Task: estimate the SCAN result for tetragonal yttrium orthoniobate [I41/a] (remark: doubtful: it includes the strain energy of another functional's geometry).
Answer: formation energy from the elements -3.4 eV/atom

Task: estimate the MACE-MPA-0 (machine-learned potential) result for CuAl3Ga2O8 [Imm2].
Answer: formation energy from the elements -2.4 eV/atom

Task: estimate the PBEsol result for Mg6TeS4Se [Cm].
Answer: formation energy from the elements -1.3 eV/atom

Q: What does PET-MAD-S 1.6 (machine-learned potential) give for AgBSe2 [I-42d]?
A: The formation energy from the elements is -0.1 eV/atom.

Task: estimate the BLYP result for FeNiZn2 [P4/mmm].
Answer: formation energy from the elements -0.1 eV/atom

Task: estimate the rSCAN result for ZrTiPd [P4/nmm] (remark: doubtful: it includes the strain energy of another functional's geometry).
Answer: formation energy from the elements -0.5 eV/atom

Q: What does PET-OMAD-S (machine-learned potential) give for CdMg5S5Se [P3m1]?
A: The formation energy from the elements is -1.3 eV/atom.

Q: What does r2SCAN-L give for BaCaZnAu2 [I-4m2] (remark: doubtful: it includes the strain energy of another functional's geometry)?
A: The formation energy from the elements is -0.6 eV/atom.

Q: What does r2SCAN give for Al2NP [Cm]?
A: The formation energy from the elements is -1.0 eV/atom.

Q: What does PBEsol give for B2NAs [Pmn21]?
A: The formation energy from the elements is 0.0 eV/atom.

Q: What does rVV10 give for VCu3 [Pm-3m]?
A: The formation energy from the elements is 0.2 eV/atom.

Task: estimate the PBEsol result for SrAlZn2Si2 [P-3m1].
Answer: formation energy from the elements -0.2 eV/atom

Q: What does HSE06 give for MgCd2AsClI2 [Pm]?
A: The formation energy from the elements is -0.9 eV/atom.

Q: What does PBEsol give for ordered LiCaP0.5As0.5 [P-6m2]?
A: The formation energy from the elements is -1.0 eV/atom.

Task: estimate the mBEEF result for Mg2Pb5Se2Te5 [R3m] (remark: doubtful: it includes the strain energy of another functional's geometry).
Answer: formation energy from the elements -0.5 eV/atom

Q: What does PBEsol give for Y2AgGe [Amm2]?
A: The formation energy from the elements is -0.6 eV/atom.

Q: What does optPBE-vdW give for ZrSn3S6Te2 [P3m1]?
A: The formation energy from the elements is -0.6 eV/atom.

Task: estimate the PET-MAD-S 1.6 (machine-learned potential) result for Hf6CuAg5 [Cmm2].
Answer: formation energy from the elements -0.1 eV/atom

Task: estimate the PBEsol result for ZnIn4Sb4S [R3m].
Answer: formation energy from the elements -0.1 eV/atom

Task: estimate the BEEF-vdW result for GaAl3P3As [Pmm2].
Answer: formation energy from the elements -0.5 eV/atom

Q: What does LDA give for IrAgCuGa [F-43m]?
A: The formation energy from the elements is -0.1 eV/atom.

Task: estimate the vdW-DF2 result for Ba2AuBi [Fm-3m].
Answer: formation energy from the elements -1.1 eV/atom

Q: What does HSE06 give for WMo2 [P4/nmm] (remark: doubtful: it includes the strain energy of another functional's geometry)?
A: The formation energy from the elements is 0.0 eV/atom.

Q: What does HSE06 give for niobium gallium carbide MAX phase [P63/mmc] (remark: doubtful: it includes the strain energy of another functional's geometry)?
A: The formation energy from the elements is -0.7 eV/atom.

Q: What does r2SCAN give for ordered Sn0.5Si0.5O2 [C2221]?
A: The formation energy from the elements is -2.2 eV/atom.

Q: What does r2SCAN+SOC give for TiIrRhPb [I-4m2]?
A: The formation energy from the elements is -0.4 eV/atom.

Task: estimate the LDA result for Ta3NbSb4O4 [P1] (remark: doubtful: it includes the strain energy of another functional's geometry).
Answer: formation energy from the elements -1.3 eV/atom

Q: What does HSE06 give for LiCa4Ga3N6 [Im-3m]?
A: The formation energy from the elements is -0.3 eV/atom.

Q: What does rVV10 give for SrMgPd2Ga [I-4m2]?
A: The formation energy from the elements is -0.7 eV/atom.

Q: What does r2SCAN give for RhAlF6 [R-3]?
A: The formation energy from the elements is -2.8 eV/atom.

Q: What does PBEsol give for SnPb3Se2Te2 [Fmm2]?
A: The formation energy from the elements is -0.4 eV/atom.

Task: estimate the optB88-vdW result for InScCu4 [F-43m].
Answer: formation energy from the elements -0.3 eV/atom